{"formula": "B2H6 adsorbed on the bare (0001) facet of Ti", "case": "coverage 0.84 per nm², reacted: split into BH2 (on Ti), BH3 (on Ti) and H (on Ti), 3 B-H bonds opened", "xc": "r2SCAN+rVV10", "remark": "this method missed its lab check; the slab's magnetism is unchecked; the slab's magnetism is probably much exaggerated", "reactive adsorption energy from the gas (negative if exothermic) [eV]": -4.70}
{"formula": "SiH2I2 on wurtzite ZnO(0001) hydroxylated with 5.6 bridging OH per square nanometre", "case": "coverage 0.92 per nm², reacted: split into SiH2 (on O) and 2 × I (on Zn), 2 I-Si bonds opened", "xc": "RPBE-D3//r2SCAN+rVV10", "remark": "not checked against measurements; the slab has an unscreened polarization field; other products may be lower", "reactive adsorption energy from the gas (negative if exothermic) [eV]": -5.17}